Computed values

Crystal	Case	Theory	Remark	Infrared intensity (per cell, field normal to the surface) [km/mol]
SiO$_2$(101) (α-cristobalite, 4.9 single silanols/nm²)	band of the bend of OH bonded to Si (3 modes per cell) at the reacting site after the step O-H* + Mo(NMe2)4 → O-Mo(NMe2)3* + HNMe2, 1.6 nm² cell	PBEsol	not checked against measurements; the product may have lower forms	38
H-terminated Si(100)-(2×1) (one H per dimer atom)	band of the Si-H stretch of SiH bonded to three Si (the lower in wavenumber of 2 such; one mode per cell) at the reacting site after the step Si-H* + Hf(NEt2)4 → Si-Hf(NEt2)3* + HNEt2, 1.2 nm² cell	r2SCAN+rVV10	not checked against measurements; the product may have lower forms	13
(0001) surface of β-Si$_3$N$_4$ bearing 6.0 NH$_2$ and 6.0 NH per square nanometer	band of the Ru-C stretch of CH bonded to two C and Ru (mixed with the skeletal bend at CH bonded to two C and Ru; one mode per cell) at the reacting site after the step Ru(chd)(CO)3 → Ru(chd)(CO)2* + CO (chd = 1,3-cyclohexadiene), 1.5 nm² cell	rev-vdW-DF2	not checked against measurements; the product may have lower forms	0.2